Calculated properties

Crystal	Symmetry	Method	Result
NaLiTcO4	Cmcm	r2SCAN shifted to the HSE06 gap	refractive index at long wavelengths 1.91; electronic permittivity 3.64; refractive index at 589 nm 1.96; birefringence at long wavelengths 0.132; birefringence at 589 nm 0.134; onset of direct absorption at 1 per μm 2.57 eV
Rb2AuNpO6	I4/mmm	r2SCAN meta-GGA	formation energy -1.92 eV per atom
La2Au6Al3	R-3c	r2SCAN meta-GGA	mean Bader basin volume (La) 21.4 Å³; mean Bader basin volume (Au) 25.6 Å³; mean Bader basin volume (Al) 8.6 Å³
Y2FeSn4	Amm2	r2SCAN meta-GGA	magnetic moment 0.00 μB per atom